r2SCAN+SOC gives holes in orthorhombic SiP2 [Pbam] a S (900 K, doping 1e+18 cm⁻³) of 690 μV/K, a S (900 K, doping 1e+19 cm⁻³) of 498 μV/K, a S (900 K, doping 1e+20 cm⁻³) of 303 μV/K and a S (900 K, doping 1e+21 cm⁻³) of 126 μV/K.

r2SCAN+rVV10 gives BiAl2Se4 [No. 126] (T = 600 K) an ω at 50% κ_ph accumulation (100 nm grains) of 38 cm^-1 and an ω at 90% κ_ph accumulation (100 nm grains) of 166 cm^-1.

r2SCAN predicts that Cd4Al6O12S [I-43m] (remark: signs depend on the cell's orientation) has an e14 coefficient of 0.18 C/m2.

r2SCAN+rVV10 and r2SCAN predicts that Ge2O3(SO4) [No. 31] has an elastic tensor component C44 of 5.7 GPa, an elastic tensor component C55 of 28.6 GPa and an elastic tensor component C66 of 9.3 GPa.